Simulation summary

* diamond cubic Si (Fd-3m), Au on Si's site next to Te on Si's site, net spin 2 μB at charge +1 and 1 μB at charge 0: HISS (remark: the spin is unsure; such barriers missed their lab check, and real ones can be far lower) activation barrier for capture of an electron at charge +1, Marcus model 0.53 eV, non-radiative hole-capture barrier by Marcus theory, starting from charge state 0 0.30 eV
* beta-Si3N4, osmium on the silicon site, overall spin moment 0 μB when the defect charge is 0, 1 μB when it is -1: r2SCAN (remark: the carrier changes its orbital on the way; such barriers missed their lab check, and real ones can be far lower) activation barrier for capture of an electron at charge 0, Marcus model 0.55 eV, classical barrier to hole trapping by the defect in charge state -1, from configuration-coordinate curves 1.58 eV, non-radiative hole-capture barrier by Marcus theory, starting from charge state -1 1.43 eV
* c-In2O3, pair made of hydrogen at an interstitial site and a vacancy on the oxygen sublattice, total spin moment of 1 μB in the +2 charge state and 0 μB in the +1 charge state, with a metastable structure in the +2 charge state: HSE06 (remark: one charge is never the lowest (negative U); the pair isn't bound at some charges; one vibration describes it poorly; from an extrapolated curve; such barriers missed their lab check, and real ones can be far lower) activation barrier for capture of an electron at charge +2, Marcus model 0.14 eV
* wurtzite AlN (P63mc), Be on Al's site next to a vacancy of Al, net spin 0 μB at charge 0 and 1 μB at charge -1: DD-r2SCAN (remark: the spin is unsure; may be a broken-symmetry spin state; such barriers missed their lab check, and real ones can be far lower) non-radiative hole-capture barrier by Marcus theory, starting from charge state -1 0.66 eV
* zircon-type HfSiO4, vacancy on the hafnium sublattice, overall spin moment 1 μB when the defect charge is -1, 0 μB when it is -2: HISS (remark: one charge is never the lowest (negative U); such barriers missed their lab check, and real ones can be far lower) non-radiative hole-capture barrier by Marcus theory, starting from charge state -2 0.05 eV
* 4H-SiC (P63mc), Nb on Si's site, on the quasi-cubic site of Si, net spin 0 μB at charge +1 and 1 μB at charge 0: DD-r2SCAN (remark: such barriers missed their lab check, and real ones can be far lower) activation barrier for capture of an electron at charge +1, Marcus model 0.59 eV, classical barrier to hole trapping by the defect in charge state 0, from configuration-coordinate curves 2.39 eV, non-radiative hole-capture barrier by Marcus theory, starting from charge state 0 2.38 eV
* beta-Ga2O3, tellurium on the oxygen site, at the O site with 3 Ga neighbors (average distance 1.91 Å), spin moment 1 μB in the +5 charge state and 0 μB in the +4 charge state: r2SCAN (remark: it has rearranged away from the named sites; one charge is never the lowest (negative U); the same atoms are lower as another defect; an unsure charge correction; such barriers missed their lab check, and real ones can be far lower) activation barrier for capture of an electron at charge +5, Marcus model 0.54 eV
* alpha-Al2O3, hydrogen at an interstitial site, overall spin moment 0 μB when the defect charge is +1, 1 μB when it is 0: DD-r2SCAN (remark: one charge is never the lowest (negative U); other motions may carry the capture; one vibration describes it poorly; from an extrapolated curve; such barriers missed their lab check, and real ones can be far lower) non-radiative hole-capture barrier by Marcus theory, starting from charge state 0 0.35 eV
* GaN, pair made of a vacancy on the nitrogen sublattice and silicon on the gallium site, total spin moment of 1 μB in the +3 charge state and 0 μB in the +2 charge state, with a metastable structure in the +3 charge state: DD-r2SCAN (remark: one charge is never the lowest (negative U); the pair isn't bound at some charges; such barriers missed their lab check, and real ones can be far lower) activation barrier for capture of an electron at charge +3, Marcus model 1.61 eV, classical barrier to hole trapping by the defect in charge state +2, from configuration-coordinate curves 0.08 eV, non-radiative hole-capture barrier by Marcus theory, starting from charge state +2 0.08 eV
* monoclinic HfO2 (P21/c), interstitial Ta, net spin 1 μB at charge +2 and 0 μB at charge +1: r2SCAN (remark: the host also self-traps holes; such barriers missed their lab check, and real ones can be far lower) non-radiative hole-capture barrier by Marcus theory, starting from charge state +1 2.37 eV
* InP, vacancy on the phosphorus sublattice, overall spin moment 1 μB when the defect charge is +2, 0 μB when it is +1: HSE06 (remark: one charge is never the lowest (negative U); one vibration describes it poorly; from an extrapolated curve; such barriers missed their lab check, and real ones can be far lower) activation barrier for capture of an electron at charge +2, Marcus model 0.13 eV, non-radiative hole-capture barrier by Marcus theory, starting from charge state +1 0.12 eV
* Ge, substitutional platinum atom, overall spin moment 0 μB when the defect charge is 0, 1 μB when it is -1: HSE06 (remark: the spin is unsure; the carrier changes its orbital on the way; such barriers missed their lab check, and real ones can be far lower) activation barrier for capture of an electron at charge 0, Marcus model 0.06 eV
* low quartz (SiO2), platinum on the silicon site, overall spin moment 2 μB when the defect charge is 0, 1 μB when it is -1: r2SCAN (remark: one vibration describes it poorly; such barriers missed their lab check, and real ones can be far lower) activation barrier for capture of an electron at charge 0, Marcus model 2.22 eV, classical barrier to hole trapping by the defect in charge state -1, from configuration-coordinate curves 1.74 eV, non-radiative hole-capture barrier by Marcus theory, starting from charge state -1 0.85 eV
* ZnO, nitrogen at an interstitial site, overall spin moment 0 μB when the defect charge is +3, 1 μB when it is +2: HSE06 (remark: the same atoms are lower as another defect; one charge is never the lowest (negative U); the carrier changes its orbital on the way; such barriers missed their lab check, and real ones can be far lower) activation barrier for capture of an electron at charge +3, Marcus model 0.02 eV, classical barrier to hole trapping by the defect in charge state +2, from configuration-coordinate curves 0.10 eV, non-radiative hole-capture barrier by Marcus theory, starting from charge state +2 0.10 eV
* cubic ZnS, tin on the zinc site, overall spin moment 0 μB when the defect charge is +2, 1 μB when it is +1: HSE06 (remark: such barriers missed their lab check, and real ones can be far lower) activation barrier for capture of an electron at charge +2, Marcus model 0.36 eV, classical barrier to hole trapping by the defect in charge state +1, from configuration-coordinate curves 0.38 eV, non-radiative hole-capture barrier by Marcus theory, starting from charge state +1 0.29 eV
* GaAs, pair made of a vacancy on the arsenic sublattice and silicon on the gallium site, overall spin moment 0 μB when the defect charge is 0, 1 μB when it is -1: r2SCAN (remark: the same atoms are lower as another defect; other motions may carry the capture; one vibration describes it poorly; such barriers missed their lab check, and real ones can be far lower) non-radiative hole-capture barrier by Marcus theory, starting from charge state -1 0.15 eV